Calculated properties

r2SCAN gives CeScGe (#139) a Ge 4s orbital occupancy per atom of 1.4, a barycentre of the filled part of the Ge 4s band referenced to the Fermi energy of -8.27 eV, a Ge 4p orbital occupancy per atom of 3.2 and a barycentre of the filled part of the Ge 4p band referenced to the Fermi energy of -2.06 eV.
r²SCAN+rVV10 gives defect chalcopyrite ZnGa₂Te₄ a Zn 3d orbital occupancy per atom of 10, a Zn 3d-band center vs. VBM (occupied states) of -6.98 eV, a Ga 4s orbital occupancy per atom of 1.2, a Ga 4s-band center vs. VBM (occupied states) of -7.06 eV, a Ga 4p orbital occupancy per atom of 1.9 and a Te 5s orbital occupancy per atom of 1.7.
r2SCAN predicts that EuMgPb (#62) has a Eu 5d orbital occupancy per atom of 1.6, a barycentre of the filled part of the Eu 5d band referenced to the Fermi energy of -2.59 eV, a Eu 4f orbital occupancy per atom of 6.9, a barycentre of the filled part of the Eu 4f band referenced to the Fermi energy of -0.33 eV, a Pb 6s orbital occupancy per atom of 1.5 and a barycentre of the filled part of the Pb 6s band referenced to the Fermi energy of -8.85 eV.
r2SCAN gives Au₂AlSn (#166) a Sn 5p orbital occupancy per atom of 2.6 and a barycentre of the filled part of the Sn 5p band referenced to the Fermi energy of -3.72 eV.
r2SCAN gives Gd₂GaGe (#38) a Ga 4p orbital occupancy per atom of 2.2, a barycentre of the filled part of the Ga 4p band referenced to the Fermi energy of -2.20 eV, a Ge 4s orbital occupancy per atom of 1.3, a barycentre of the filled part of the Ge 4s band referenced to the Fermi energy of -8.64 eV, a Ge 4p orbital occupancy per atom of 3.0 and a barycentre of the filled part of the Ge 4p band referenced to the Fermi energy of -2.50 eV.
r2SCAN gives Fr2MgF4 (I4/mmm) a F 2p orbital occupancy per atom of 5.8 and a F 2p-band center vs. VBM (occupied states) of -0.96 eV.
r2SCAN predicts that LaAuGa2 (Cmcm) has a Ga 4s orbital occupancy per atom of 1.1, a barycentre of the filled part of the Ga 4s band referenced to the Fermi energy of -6.51 eV, a Ga 4p orbital occupancy per atom of 2.2 and a barycentre of the filled part of the Ga 4p band referenced to the Fermi energy of -2.70 eV.
r2SCAN predicts that Sc₄Pt₂Sn (#194) has a Sc 3d orbital occupancy per atom of 1.8, a barycentre of the filled part of the Sc 3d band referenced to the Fermi energy of -2.28 eV, a Pt 5d orbital occupancy per atom of 9.0, a barycentre of the filled part of the Pt 5d band referenced to the Fermi energy of -3.78 eV, a Sn 5s orbital occupancy per atom of 1.4 and a barycentre of the filled part of the Sn 5s band referenced to the Fermi energy of -8.03 eV.